DFT results

BEEF-vdW run on tetragonal CoAl8 in I4/mmm, tetragonal finished: density of states within about 0.2 eV of the Fermi level = 0.549 states/eV per atom
PET-OMat-S (machine-learned potential) run on hexagonal ZrPtSi in P63mc, hexagonal finished: bulk modulus = 159 GPa
PET-MAD-S 1.6+D3(BJ) (machine-learned potential) run on Rn in P63/mmc finished: shear modulus (Hill average) = 0.95 GPa, Young's modulus (Hill average) = 2.61 GPa, elastic constant C11 = 4.40 GPa, elastic constant C12 = 3.34 GPa, elastic constant C13 = 2.63 GPa, elastic constant C33 = 6.00 GPa
optB88-vdW run on hexagonal Nb4ZnAlC2 in P-6m2, hexagonal (remark: doubtful: it includes the strain energy of another functional's geometry) finished: formation energy = -0.51 eV per atom
r2SCAN+D3(BJ) run on triclinic C9H7As3 in P-1, triclinic, under 1 GPa pressure finished: longest distance from H to its first shell of neighbours = 1.089 Å, change in volume = -9.891 %
DFT-r2SCAN run on orthorhombic ordered GaSb0.5As0.5 in Imm2, orthorhombic (remark: doubtful: a label or description may not fit the structure that was computed) finished: energy relative to the Cmmm order = 17.79 meV/atom
DFT-r2SCAN run on rhombohedral TiIn2AlO6 in R3, rhombohedral, biaxially strained by +2% in the (0001) plane finished: volume = 11.2 Å³ per atom
LDA+U run on tetragonal K5CoSeO2 in P4/mmm, tetragonal finished: largest spin moment on one atom = 1.794 μB
DFT-r2SCAN run on tetragonal Fe3CoNi12 in P4/mmm, tetragonal finished: magnetic moment = 1.27 μB per atom
vdW-DF3-opt1 run on SrPdO3 in P63/mmc finished: electron effective mass = 0.91 electron masses
r2SCAN+SOC run on orthorhombic ordered CaAl1.5Ga2.5 in Amm2, orthorhombic finished: density of states within about 0.2 eV of the Fermi level = 0.217 states/eV per atom, energy relative to the C222 order = 65.97 meV/atom
DFT-r2SCAN run on orthorhombic Pb3Si2C3 in Fmm2, orthorhombic finished: density of states within about 0.2 eV of the Fermi level = 0.569 states/eV per atom
r2SCAN+rVV10 run on tetragonal Mg4MnSe4Te in I-4, tetragonal (remark: doubtful) finished: electron effective mass = 0.19 electron masses
DFT-HSE06 run on tetragonal SrPdPb3 in I4mm, tetragonal finished: formation energy = -0.48 eV per atom
DFT-HSE06 run on orthorhombic Ca2CdPBi in Cmc21, orthorhombic, uniaxial strain ε = -0.75% along [100] finished: longest distance from Cd to its first shell of neighbours = 2.857 Å, mean transverse strain = 0.203 %
PBEsol+SOC run on Co2Pt2PdNi in P4mm, -1.5% biaxial strain in the (001) plane finished: calculated band gap = 0.00 eV
r2SCAN+rVV10 run on orthorhombic Zr2TiCo3Cu6 in Cmmm, orthorhombic (remark: doubtful: it includes the strain energy of another functional's geometry) finished: formation energy = -0.09 eV per atom
PET-OMat-S (machine-learned potential) run on trigonal Ni2AuCuSn4 in P-3m1, trigonal (remark: without LO-TO splitting) finished: highest zone-center phonon = 240 cm⁻¹
DFT-r2SCAN run on orthorhombic BaSrMg5Cu5 in Pmmm, orthorhombic finished: volume = 21.4 Å³ per atom
DFT-PBEsol run on hexagonal CeFe2Zn3 in P6/mmm, hexagonal (remark: doubtful) finished: density of states within about 0.4 eV of the Fermi level = 1.549 states/eV per atom, largest spin moment on one atom = 2.064 μB
DFT-PBEsol run on tetragonal VCuCd2 in P4/mmm, tetragonal finished: density of states within about 0.4 eV of the Fermi level = 0.718 states/eV per atom, largest spin moment on one atom = 2.317 μB
DFT-r2SCAN run on tetragonal FeAgO4 in I-4, tetragonal, biaxially strained by -0.8% in the (100) plane finished: calculated band gap = 0.00 eV
MACE-MPA-0 (machine-learned potential) run on hexagonal NbIr2 in P6/mmm, hexagonal finished: formation energy = -0.30 eV per atom
v2-sregTM run on YTiPt6 in P4/mmm, +2.25% shear strain between [110] and [001] finished: density of states within about 0.2 eV of the Fermi level = 0.474 states/eV per atom
DFT-r2SCAN run on Tl2Ga2Se3S in Fmm2 finished: electron effective mass = 0.34 electron masses
SOGGA11 run on trigonal FeCoZn in P3m1, trigonal finished: magnetic moment = 1.04 μB per atom
DFT-PBEsol run on orthorhombic ordered In0.875Al0.125Sb in Pmm2, orthorhombic, uniaxial strain ε = -4.5% along [001] finished: volume = 26.3 Å³ per atom
PET-MAD-S 1.6+D3(BJ) (machine-learned potential) run on tetragonal K3ScF6 in I4/m, tetragonal finished: formation energy = -3.62 eV per atom
optB88-vdW run on TiTe3 in P21/m finished: density of states within about 0.2 eV of the Fermi level = 0.353 states/eV per atom
DFT-PBEsol run on In3Ga2NSb4 in Imm2 finished: volume = 27.5 Å³ per atom
PBEsol+DMFT run on B2 VRu in Pm-3m, at 12 GPa finished: calculated band gap = 0.00 eV; vs measured: VRu (CsCl type, Pm-3m) at ambient pressure: band gap = 0 eV (a metal, no gap)
CHGNet 0.3.0 (machine-learned potential) run on MnFeZrGe2 in I-4m2, +2% biaxial strain in the (110) plane finished: volume = 15.6 Å³ per atom